Calculated properties

Q: What does Stillinger-Weber (force field) give for Cd5S3Te2 in Imm2, #44?
A: The average volume per atom is 28.2 Å³ per atom.

Task: estimate the MACE-MPA-0 (machine-learned potential) result for W2NiPt in I4/mmm, #139.
Answer: average volume per atom 14.6 Å³ per atom

Q: What does DFT-PBEsol give for Mg2PbSnTe4 in P2/m, #10?
A: The wavenumber of the lowest-lying optical phonon at the Brillouin zone centre (negative if imaginary) is 33.40 1/cm.

Task: estimate the PBEsol+DMFT result for RhRu7 in Fm-3m, #225.
Answer: largest long-lived d-shell local moment in the paramagnetic state 0.153 Bohr magnetons, largest instantaneous d-shell moment m_inst 1.603 Bohr magnetons and effective mass enhancement 1.220

Task: estimate the DFT-r2SCAN result for MgZnZr2P4O16 in C2/m, #12.
Answer: ρ 3.790 g/cm^3, average nearest-neighbor distance ⟨d_NN⟩ 1.603 Å, unit-cell parameter a 15.19 Å, length of lattice vector b 5.336 Å, c-axis lattice parameter 8.031 Å and conventional-cell β 118.6 deg

Task: estimate the MACE-MPA-0 (machine-learned potential) result for MnIr2Al4 in R-3m, #166.
Answer: average volume per atom 15.0 Å³ per atom

Task: estimate the DFT-PBEsol result for Hf3Fe4Al in R-3m, #166.
Answer: bulk modulus 188 GPa

Task: estimate the DFT-r2SCAN result for AgCu2PS4 in I-42m.
Answer: average volume per atom 18.4 Å³ per atom